NbCo2B2(010) surface [Cmc21], d_slab = 19.0 Å; PBEsol; electronic DOS in a window of about ±0.2 eV centered on the Fermi energy: 0.726 states/eV per atom
YAuSi(11-20) surface [P-6m2], d_slab = 4.3 Å; MS1; electronic DOS in a window of about ±0.2 eV centered on the Fermi energy: 0.810 states/eV per atom
WCoNi2(100) surface [I4/mmm], d_slab = 5.2 Å; r2SCAN (remark: doubtful: the cells may be in different spin or electronic states, so their differences needn't come from the stated change); electronic DOS in a window of about ±0.2 eV centered on the Fermi energy: 0.799 states/eV per atom
Hf2Si (dihafnium silicide), (100) slab, ~10 Å thick; vdW-DF-cx; electronic DOS in a window of about ±0.2 eV centered on the Fermi energy: 0.666 states/eV per atom